DFT results

## Y2ScSi2 [P4/mbm]
r2SCAN results
magnetic moment per atom: 0.1 Bohr magnetons per atom

## Ta5Zn [Cmmm]
r2SCAN results
theoretical energy gap: 0.0 eV

## AgGa11O12F12 [C2]
r2SCAN with spin-orbit coupling results
VBM spin splitting (r2SCAN): 11 meV
CBM spin splitting (r2SCAN): 0.000 meV
r2SCAN k-linear spin-splitting coefficient at the CBM: 0.01 eV Å
relative weight of the Rashba component in the r2SCAN conduction-band-edge spin texture: 0.00 %
valley splitting at the valence band maximum (r2SCAN): 0.000 meV

## (100) Ra2P surface [I-42d]
r2SCAN+D4 results
E_surf: 0.4 J/m2

## LiBeVO4 [I-4]
PBE0 results
magnetic moment per atom: 0.0 Bohr magnetons per atom

## Sc2NiAs [Amm2]
r2SCAN results
D_calc: 5.26 g/cm^3
E_hull (compound itself excluded from the hull): 36 meV per atom
atomization energy per atom: 4.89 eV/atom
electronic density of states at the Fermi level N(EF): 0.44 per eV per atom

## Cs5As3O10 [C2/c]
r2SCAN+rVV10 results
formation enthalpy: -1.8 eV/atom

## NiZr8As4Te8 [R3m]
r2SCAN results
volume: 27 Å³ per atom